Calculated properties

formula, case, theory, remark, binding energy E_b for E_F at midgap (isolated defects minus complex) [eV]
monoclinic HfO2, complex of a W dopant on a Hf site and a Hf-site vacancy, HSE, W_Hf–v_Hf can rearrange into a lower defect; v_Hf(-4) may not be converged, 2.46